Simulation summary

With HSE06, we obtain for the orthorhombic Y$_2$InN(001) surface (space group Cmcm) (slab thickness = 9.6 Å) a work function φ of 2.97 eV.

With HSE12s, we obtain for the (110) surface of ScZrP2 (space group P4/mmm) (7.9 Å film) a work function φ of 3.58 eV.

Calculations on the tetragonal SrRu$_2$SiP(100) surface (space group I4mm) (slab thickness = 8.2 Å) with r2SCAN yield a work function φ of 3.88 eV.

Calculations on the (11-20) surface of TaAlN2 (space group P3m1) (7.8 Å film) with HSEsol yield a work function φ of 3.41 eV.

With r2SCAN+SOC, we obtain for the (100) surface of HfTa2Ge2 (space group P4/mbm) (6.9 Å film) a work function φ of 4.45 eV.

With HSE06, we obtain for the orthorhombic La$_5$FeAg$_2$(010) surface (space group Pbam) (slab thickness = 12.2 Å) a work function φ of 3.03 eV.

With HSE12+SOC, we obtain for the tetragonal MgYPt$_2$(110) surface (space group P4/mmm) (slab thickness = 7.3 Å) (remark: doubtful) a work function φ of 3.86 eV.

With LDA, we obtain for the orthorhombic Mn$_2$Co$_3$Al(010) surface (space group Cmmm) (slab thickness = 11.9 Å) a work function φ of 4.92 eV.

With r2SCAN+SOC, we obtain for the (100) surface of MgRu2Sn2 (space group P4/mbm) (3.7 Å film) a work function φ of 4.44 eV.

With PBEsol, we obtain for the rhombohedral Ba$_2$NiP(11-20) surface (space group R3m) (slab thickness = 6.1 Å) a work function φ of 2.16 eV.

Calculations on the hexagonal V$_4$SnC$_2$Se(11-20) surface (space group P-6m2) (slab thickness = 7.7 Å) with SOGGA yield a work function φ of 4.27 eV.

With r2SCAN, we obtain for the orthorhombic Zr$_3$TaSi$_2$(110) surface (space group Fmm2) (slab thickness = 6.8 Å) a work function φ of 3.36 eV.

With HISS, we obtain for the rhombohedral Ti$_2$PdCu$_2$Zn$_2$(10-11) surface (space group R-3m) (slab thickness = 10.8 Å) (remark: doubtful) a work function φ of 3.69 eV.

With r2SCAN, we obtain for the (110) surface of Pt5Pd3 (space group P4/mmm) (9.8 Å film) a work function φ of 5.43 eV.

Calculations on a (11-20) film of AlB2 (about 8 Å thick, with Sc for the outermost Al) with HSE06 yield a work function φ of 3.89 eV.

With HSE06, we obtain for the monoclinic Y$_4$Co$_4$Ga(010) surface (space group C2/m) (slab thickness = 4.0 Å) a work function φ of 3.09 eV.